Simulation summary

compound; case; theory; remark; result
H_i near the SiO2/GaN interface, both polar faces of GaN; depth 3.4 Å in amorphous SiO2 from interface 2 (N-polar (000-1) GaN/a-SiO2), q = +1: bonded to 1 O, q = -1: bonded to 1 Ga; HISS; "one site in one model; shallow levels aren't counted; includes a wider rearrangement of the stack"; "most stable defect charge state with the Fermi energy at the valence-band maximum of GaN 1 e; most stable defect charge when the Fermi energy is at the bottom of the GaN conduction band -1 e"
the gas-phase reaction Fe(iPr-amd)3 → Fe(iPr-amd)2 + iPr-amd; iPr-amd: N,N'-diisopropylacetamidinato; a collision-limit estimate on PBE0-D3(BJ); "not checked against measurements; a ground state's spin is unsure"; "maximum possible log10 k∞ at 200 °C, k∞ in s⁻¹ 3.9; maximum possible log10 k∞ at 300 °C, k∞ in s⁻¹ 7.1; maximum possible log10 k∞ at 400 °C, k∞ in s⁻¹ 9.4"